Computed values

| compound | system | method | remark | lg of the rate of uptake on Si3N4 divided by the rate of uptake on SiO2, T = 150 °C | lg of the rate of uptake on Si3N4 divided by the rate of uptake on SiO2, T = 250 °C | lg of the rate of uptake on Si3N4 divided by the rate of uptake on SiO2, T = 350 °C |
|---|---|---|---|---|---|---|
| amorphous Si3N4 surface with 4.3 NH2 and 4.3 NH groups per nm², as against an amorphous SiO2 surface with 4.1 OH groups per nm² | initial uptake of HfCl4 after the inhibitor trimethoxy(propyl)silane (100 Pa; a layer with a one-molecule gap in each cell wherever it stays), precursor supplied at 10 Pa | transition-state theory on HSE06-D3(BJ)//r2SCAN+rVV10 (no better than guessing on published processes) | r2SCAN+rVV10 missed its lab check on sticking probabilities; first steps on ideal surfaces, not a film's selectivity; one patch of a glass that a learned potential made; the slab has a lower form; this approach missed its lab check on selectivity; uptake on Si3N4 may be too high | 0.0 | 0.0 | 0.0 |